Compound; Symmetry; Method; Result
InGa2Al2As4P; Cm; MACE-MPA-0 (machine-learned potential); heat of formation -0.39 eV/atom
rhombohedral Sr2LaRuO6; R-3; GGA-PBEsol; "density 5.841 g cm⁻³; average nearest-neighbour interatomic distance 2.106 Å; cell parameter a 5.998 Å; length of lattice vector c 13.99 Å; average distance between Sr and its 12 nearest neighbours 2.965 Å"